Computed values

* Ca2Au3As (space group Fmmm): r2SCAN resistivity times mean free path along worst axis 141 ×10⁻¹⁶ Ω m²
* La3CuIn3Ge2 (space group P-62m): r2SCAN resistivity times mean free path along worst axis 28.1 ×10⁻¹⁶ Ω m²
* Fe2RhPt (space group Pmmm): r2SCAN resistivity times mean free path along worst axis 20.5 ×10⁻¹⁶ Ω m²
* Nb2V4Ge3C3 (space group C2/c): r2SCAN resistivity times mean free path along worst axis 22.0 ×10⁻¹⁶ Ω m²